Calculated properties

PET-OMAD-S (machine-learned potential) predicts that ZnO (P3m1) (+3.6% biaxial strain in the (0001) plane, other dimensions held) has an energy relative to the unstrained cell of 28.91 meV/atom and a mean in-plane stress, positive in tension of 10.14 GPa.
PET-OMAD-S (machine-learned potential) predicts that In2GaPBi2 (I-4m2) (+3.6% shear strain between [001] and [110]) has an energy relative to the unstrained cell of 3.261 meV/atom and a shear stress of 0.912 GPa.
CHGNet 0.3.0 (machine-learned potential) predicts that Sn2Co3Cr2 (R3m) (+2% biaxial strain in the (0001) plane, other dimensions held) has an energy relative to the unstrained cell of 8.666 meV/atom and a mean in-plane stress, positive in tension of 4.331 GPa.
GFN1-xTB (tight binding) predicts that Ti4CN3 (Cmmm) (+1.6% uniaxial strain along [010]) has an energy relative to the unstrained cell of 2.123 meV/atom and a uniaxial stress, positive in tension of 4.223 GPa.
PET-MAD-S 1.6 (machine-learned potential) gives FrAgSnCl2F4 (C2) (-0.8% biaxial strain in the (001) plane) an energy relative to the unstrained cell of 0.349 meV/atom and a mean in-plane stress, positive in tension of -0.282 GPa.
PET-OMat-S (machine-learned potential) predicts that Sn2Rh3CoSc2 (Fmmm) (+3% uniaxial strain along [100], other dimensions held) has an energy relative to the unstrained cell of 8.870 meV/atom and a uniaxial stress, positive in tension of 5.582 GPa.
DFT (r2SCAN) gives Fe4Si3Ge3 (C222) (-1.5% uniaxial strain along [001]) an energy relative to the unstrained cell of 2.284 meV/atom and a uniaxial stress, positive in tension of -3.842 GPa.
GFN1-xTB (tight binding) gives AlGaP2 (P3m1) (-1% biaxial strain in the (0001) plane) an energy relative to the unstrained cell of 2.172 meV/atom and a mean in-plane stress, positive in tension of -1.625 GPa.
MACE-MPA-0 (machine-learned potential) gives IrTi (P4/mmm) (+3.6% shear strain between [001] and [100]) an energy relative to the unstrained cell of 3.718 meV/atom and a shear stress of 2.239 GPa.
MACE-MPA-0 (machine-learned potential) gives V4O9 (Pnma) (+0.5% uniaxial strain along [010]) an energy relative to the unstrained cell of 0.122 meV/atom and a uniaxial stress, positive in tension of 0.626 GPa.
DFT (PBEsol) predicts that Sc2VAsO8 (I-4) (+2% uniaxial strain along [001], other dimensions held) has an energy relative to the unstrained cell of 2.507 meV/atom and a uniaxial stress, positive in tension of 4.268 GPa.
DFT (r2SCAN) gives Sn5Ge10Pb (P3m1) (-2% biaxial strain in the (0001) plane) (remark: doubtful) an energy relative to the unstrained cell of 9.357 meV/atom.